DFT results

r2SCAN+DMFT at 600 K with no U on the anions, paramagnetic, from the conductivity under 0.5 eV run on Ni3MnSc4O12 in P-1, double counting: following, bands: r2scan, kelvin: 600, wavelength: 633 (remark: as a metal, which may be false) finished: plasma energy ħω_p from σ1(ω) below 0.5 eV in dynamical mean-field theory = 1.21 eV
HSE run on TiSnGe2Se6 in R3 finished: theoretical Eg^dir = 1.22 eV
r²SCAN run on InTlRb2Se4 in #121 finished: E_f = -0.96 eV/atom
Boltzmann equation in PET-OMat, on a structure that the potential relaxed and DFT didn't run on TiNiSi2O7 in #4, temperature: 300 finished: relative coherence contribution to the lattice thermal conductivity at 300 K (BTE, machine-learned potential) = 13.55 %, 4ph share of the total scattering rate of heat-carrying phonons at 300 K (phonon BTE with an ML potential) = 8.3 %, phonon MFP at 50% of cumulative κL at 300 K from the Boltzmann transport equation with an MLIP = 26.5 nm, MLIP lattice thermal conductivity in the a direction at 300 K from the phonon BTE = 4.23 W m⁻¹ K⁻¹, BTE-calculated LTC along the b axis at 300 K using a machine-learning force field (MLFF) = 3.26 W m⁻¹ K⁻¹, c-axis κ_lat at 300 K from Boltzmann transport with a machine-learned force field = 4.12 W m⁻¹ K⁻¹